Simulation summary

Task: estimate the PET-OMAD-S+D3(BJ) (machine-learned potential) result for Cs$_4$Pb$_4$Br$_{11}$Cl (#6).
Answer: aggregate shear-wave velocity V$_S$ 1.267 km s⁻¹ and elastic Debye temperature θ$_D$ 130.1 K